{"formula": "CdIn3GeN5", "sg": "#20", "case": "start: HSE06", "xc": "G0W0 from HSE06", "least direct gap by G0W0 from HSE06 [eV]": 1.23, "excess of the least direct gap over the band gap by G0W0 from HSE06 [eV]": 0.00}